Simulation summary

[optB88-vdW//rev-vdW-DF2] *Al(N(CH₃)₂)2 + *CoCl₂ → *Al(N(CH₃)₂)2Cl + *CoCl step over the Al–Co-terminated CoAl (110) facet (remark: the same calculation in rev-vdW-DF2 missed its lab check; a lower minimum lies just before the saddle): ETS − EIS, with the reactants adsorbed separately as the initial state = 0.42 eV